Computed values

crystal & symmetry & system & functional & remark & result \\
\hline
InP & F-43m & substitutional Fe on the In site at the P-core 90° Shockley partial, Burgers vector 1/6⟨112⟩, line along ⟨110⟩, glide plane (111), core structure: glide set, with the double-period reconstruction, one defect per 16.7 Å of line & r²SCAN & this method missed its lab check in Si & binding energy to the dislocation in charge state 0 (positive = attractive) 0.23 eV \\
AlAs & F-43m & As_Al at the As core of the 90° Shockley partial dislocation, Burgers vector 1/6⟨112⟩, line along ⟨110⟩, glide plane (111), core structure: glide set, with the double-period reconstruction, one defect per 16.1 Å of line & dielectric-dependent r²SCAN hybrid on r²SCAN geometries & the same calculation in r2SCAN missed its lab check in Si & dislocation binding energy with the Fermi level at the middle of the band gap, positive if attractive, defect charge +1 in the bulk and 0 at the dislocation core 1.00 eV \\
SiC & P63mc & tungsten on the silicon sublattice at the Si core of a basal 90° Shockley partial, 4H polytype, Burgers vector 1/3⟨1-100⟩, line along ⟨11-20⟩, glide plane (0001), core structure: glide set, with the single-period reconstruction, one defect per 12.3 Å of line & HSE06 on r²SCAN geometries & the same calculation in r2SCAN missed its lab check in Si & dislocation binding energy with the Fermi level at the middle of the band gap, positive if attractive, defect charge +1 in the bulk and 0 at the dislocation core 1.02 eV; binding energy to the dislocation in charge state +1 (positive = attractive) 1.02 eV; binding energy to the dislocation in charge state 0 (positive = attractive) 1.14 eV \\
GaP & F-43m & Ni_Ga at the Ga core of the 30° Shockley partial dislocation, Burgers vector 1/6⟨112⟩, line along ⟨110⟩, glide plane (111), core structure: glide set, with its core atoms paired along the line, one defect per 15.4 Å of line & HSE06 on r²SCAN geometries & the same calculation in r2SCAN missed its lab check in Si & defect–dislocation binding energy at EF = EV + 0.71 eV, positive for attraction 0.90 eV; defect–dislocation binding energy at EF = EV + 1.96 eV, positive for attraction -0.39 eV \\
ZnS & F-43m & Cu on Zn's site at the S core of the 30° Shockley partial, Burgers vector 1/6⟨112⟩, line along ⟨110⟩, glide plane (111), core structure: glide set, unreconstructed, one defect per 15.2 Å of line & r²SCAN & this method missed its lab check in Si & binding energy to the dislocation in charge state 0 (positive = attractive) 0.42 eV \\
AlSb & F-43m & substitutional Mg on the Al site at the Sb-core 30° Shockley partial, Burgers vector 1/6⟨112⟩, line along ⟨110⟩, glide plane (111), core structure: glide set, with its core atoms paired along the line, one defect per 17.5 Å of line & HSE06 on r²SCAN geometries & the same calculation in r2SCAN missed its lab check in Si; includes the potential of a charged line, which depends on the cell & defect–dislocation binding energy at EF = EV + 0.14 eV, positive for attraction 0.47 eV; defect–dislocation binding energy at EF = EV + 1.01 eV, positive for attraction 0.47 eV \\
GaAs & F-43m & interstitial Li at the Ga core of the 90° Shockley partial, Burgers vector 1/6⟨112⟩, line along ⟨110⟩, glide plane (111), core structure: glide set, with the double-period reconstruction, one defect per 16.0 Å of line & r²SCAN & this method missed its lab check in Si; includes the potential of a charged line, which depends on the cell & defect–dislocation binding energy at EF = EV + 0.21 eV, positive for attraction 0.59 eV; defect–dislocation binding energy at EF = EV + 0.82 eV, positive for attraction 0.59 eV \\
AlN & P63mc & interstitial N at the threading screw (c-type) dislocation, Burgers vector [0001], line along [0001], lowest core structure found, one defect per 10.0 Å of line & HSE06 on r²SCAN geometries & the same calculation in r2SCAN missed its lab check in Si & binding energy to the dislocation in charge state -1 (positive = attractive) 5.00 eV; binding energy to the dislocation in charge state +1 (positive = attractive) 5.24 eV \\
Nb & Im-3m & substitutional S (Nb site) at the 1/2⟨111⟩ dislocation of edge character, dislocation with b = 1/2⟨111⟩ lying along ⟨112⟩ in the (110) slip plane, defect–image distance 8.0 Å along the line & r²SCAN on PBEsol geometries & this method missed its lab check in other metals & segregation energy to the dislocation, sign chosen so that positive means attraction 1.32 eV \\
ZnTe & F-43m & Cl on Te's site at the Zn core of the 30° Shockley partial, Burgers vector 1/6⟨112⟩, line along ⟨110⟩, glide plane (111), core structure: glide set, unreconstructed, one defect per 17.3 Å of line & r²SCAN & this method missed its lab check in Si; includes the potential of a charged line, which depends on the cell & defect–dislocation binding energy at EF = EV + 0.44 eV, positive for attraction -0.09 eV; defect–dislocation binding energy at EF = EV + 1.04 eV, positive for attraction 0.75 eV \\
Ge & Fd-3m & Ti on Ge's site at the perfect screw dislocation, Burgers vector 1/2⟨110⟩, line along ⟨110⟩, core structure: glide set, reconstructed with a double period, one defect per 16.1 Å of line & r²SCAN & this method missed its lab check in Si; the clean core has a lower form, which was corrected for & binding energy to the dislocation in charge state 0 (positive = attractive) 1.10 eV; binding energy to the dislocation in charge state -1 (positive = attractive) 1.33 eV \\
Si & Fd-3m & In substituting for Si at the vacancy-type Frank partial dislocation, Burgers vector 1/3⟨111⟩, line along ⟨110⟩, fault plane (111), core structure: 5/7 ring, with every atom fourfold, one defect per 15.4 Å of line & r²SCAN & this method missed its lab check & defect–dislocation binding energy at EF = EV + 0.15 eV, positive for attraction 1.54 eV; defect–dislocation binding energy at EF = EV + 0.54 eV, positive for attraction 1.01 eV \\